{"formula": "Pnma Co2Si(001)/Fm-3m SrO(100) interface", "xc": "r2SCAN+rVV10", "closest atomic contact across the interface [Å]": 1.77, "interface dipole potential step ΔV [eV]": 3.40}
{"formula": "Cmmm Ta5B6(010)/Pm-3m NdHg(110) interface", "xc": "r2SCAN+rVV10", "closest atomic contact across the interface [Å]": 2.44}
{"formula": "P6_3/mmc Ru(0001)/R-3c LaAlO3(0001) interface", "xc": "r2SCAN+rVV10", "closest atomic contact across the interface [Å]": 2.12, "interface dipole potential step ΔV [eV]": 1.69}
{"formula": "R-3c LaCuO3(11-20)/F-43m ZnS(110) interface", "xc": "r2SCAN+rVV10", "closest atomic contact across the interface [Å]": 1.94, "interface dipole potential step ΔV [eV]": -0.261}
{"formula": "Fm-3m NaCl(100) on P-43m Cu3TaSe4(100)", "xc": "r2SCAN+rVV10", "closest atomic contact across the interface [Å]": 2.44}
{"formula": "Pm-3m HfRu(111) on Fm-3m CdF2(111)", "xc": "r2SCAN+rVV10", "closest atomic contact across the interface [Å]": 2.04, "interface dipole potential step ΔV [eV]": -1.49}
{"formula": "Fm-3m Al(100)/R-3 CaSnF6(11-20) interface, coincidence cell 3", "xc": "r2SCAN+rVV10", "closest atomic contact across the interface [Å]": 1.72, "interface dipole potential step ΔV [eV]": 0.540}
{"formula": "P4_2/mnm CoGa3(001)/Fm-3m SrS(100) interface", "xc": "r2SCAN+rVV10", "closest atomic contact across the interface [Å]": 2.36, "interface dipole potential step ΔV [eV]": 1.37}
{"formula": "Fm-3m Ir(100)/P4/nmm WO3(001) interface", "xc": "r2SCAN+rVV10", "closest atomic contact across the interface [Å]": 2.04, "interface dipole potential step ΔV [eV]": -0.591}
{"formula": "Pm-3m Ti3InN(100) on Fm-3m LiI(100)", "xc": "r2SCAN+rVV10", "closest atomic contact across the interface [Å]": 2.90, "interface dipole potential step ΔV [eV]": 1.24}
{"formula": "P6_3/mmc Zr(10-10)/P6_3mc GaN(10-10) interface", "xc": "r2SCAN+rVV10", "closest atomic contact across the interface [Å]": 2.03, "interface dipole potential step ΔV [eV]": -0.711}
{"formula": "P6/mmm YbSi2(10-11)/F-43m ZnS(110) interface", "xc": "r2SCAN+rVV10", "closest atomic contact across the interface [Å]": 2.47, "interface dipole potential step ΔV [eV]": -0.799}
{"formula": "Pm-3m ScAl3(110)/P4_2/mnm GeO2(110) interface, coincidence cell 2", "xc": "r2SCAN+rVV10", "closest atomic contact across the interface [Å]": 1.81, "interface dipole potential step ΔV [eV]": -2.25}
{"formula": "P4_2/mnm MoO2(001)/P4_2/nmc ZrO2(001) interface", "xc": "r2SCAN+rVV10", "closest atomic contact across the interface [Å]": 2.04, "interface dipole potential step ΔV [eV]": -0.906}
{"formula": "P63/mmc Co(0001) on Pnma SrCO3(100)", "xc": "r2SCAN+rVV10", "closest atomic contact across the interface [Å]": 2.12, "interface dipole potential step ΔV [eV]": 1.43}
{"formula": "Imm2 Cu2SnTe3(010)/R-3 Ba2BiSbO6(10-14) interface", "xc": "r2SCAN+rVV10", "closest atomic contact across the interface [Å]": 2.00, "interface dipole potential step ΔV [eV]": 0.684}
{"formula": "Fm-3m Pt(110) on Pm-3m CsPbCl3(100), fit 4", "xc": "r2SCAN+rVV10", "closest atomic contact across the interface [Å]": 2.33, "interface dipole potential step ΔV [eV]": 0.802}
{"formula": "P4/mbm Mo3B2(100) on R-3m Ba3As2O8(01-12)", "xc": "r2SCAN+rVV10", "closest atomic contact across the interface [Å]": 2.04, "interface dipole potential step ΔV [eV]": 2.06}
{"formula": "P-3m1 HfTe2(0001)/R3c Ag3AsSe3(11-20) interface", "xc": "r2SCAN+rVV10", "closest atomic contact across the interface [Å]": 2.82, "interface dipole potential step ΔV [eV]": -0.202}
{"formula": "Pm-3n Mo3Si(110)/F-43m ZnS(110) interface", "xc": "r2SCAN+rVV10", "closest atomic contact across the interface [Å]": 2.36, "interface dipole potential step ΔV [eV]": -0.574}
{"formula": "Fm-3m AcH2(111)/P-3m1 MgBr2(0001) interface", "xc": "r2SCAN+rVV10", "closest atomic contact across the interface [Å]": 2.99, "interface dipole potential step ΔV [eV]": -0.0405}
{"formula": "R-3c LaAlO3(01-12)/I4/mcm Ba3SiO5(001) interface, coincidence cell 3", "xc": "r2SCAN+rVV10", "closest atomic contact across the interface [Å]": 1.89}
{"formula": "I4/mmm ZrH2(101)/P2_12_12_1 BeO2H2(011) interface", "xc": "r2SCAN+rVV10", "closest atomic contact across the interface [Å]": 2.20, "interface dipole potential step ΔV [eV]": 1.08}
{"formula": "Fm-3m SrO(100)/Cmc2_1 SrBi2Ta2O9(100) interface", "xc": "r2SCAN+rVV10", "closest atomic contact across the interface [Å]": 2.13, "interface dipole potential step ΔV [eV]": -3.54}
{"formula": "Pm-3m ScPt3(100)/R3m CsGeI3(11-20) interface", "xc": "r2SCAN+rVV10", "closest atomic contact across the interface [Å]": 2.31, "interface dipole potential step ΔV [eV]": -0.469}
{"formula": "Fm-3m Pt(111) on Fm-3m CeO2(111), fit 3", "xc": "r2SCAN+rVV10", "closest atomic contact across the interface [Å]": 2.04, "interface dipole potential step ΔV [eV]": 1.20}
{"formula": "Fm-3m TiN(100)/Pm-3m SrTiO3(100) interface, coincidence cell 2", "xc": "r2SCAN+rVV10", "closest atomic contact across the interface [Å]": 1.98, "interface dipole potential step ΔV [eV]": -1.15}
{"formula": "P4/nmm ZrSiS(001)/Fm-3m CaS(100) interface", "xc": "r2SCAN+rVV10", "closest atomic contact across the interface [Å]": 3.08, "interface dipole potential step ΔV [eV]": 0.181}
{"formula": "P6/mmm HfB2(11-20) on P63mc GaN(11-20)", "xc": "r2SCAN+rVV10", "closest atomic contact across the interface [Å]": 1.57, "interface dipole potential step ΔV [eV]": 0.676}
{"formula": "Pm-3m KMgF3(100)/R-3c LaAlO3(01-12) interface", "xc": "r2SCAN+rVV10", "closest atomic contact across the interface [Å]": 1.92}
{"formula": "Im-3m Nb(110)/F-43m ZnS(110) interface", "xc": "r2SCAN+rVV10", "closest atomic contact across the interface [Å]": 2.48, "interface dipole potential step ΔV [eV]": 0.502}
{"formula": "P4/nmm BiOF(001) on Cmc21 Bi2SiO5(100)", "xc": "r2SCAN+rVV10", "closest atomic contact across the interface [Å]": 2.28, "interface dipole potential step ΔV [eV]": -0.734}